Computed values

Within PW91, Co2Fe3Ni7 (space group P-4m2, tetragonal) (+1.2% (001) biaxial strain) is found to have a theoretical band gap of 0.00 eV.

NbV2In (space group Ama2) (-1.5% biaxial strain in the (001) plane) was studied in DFT (PBEsol), where its theoretical band gap equals 0.00 eV.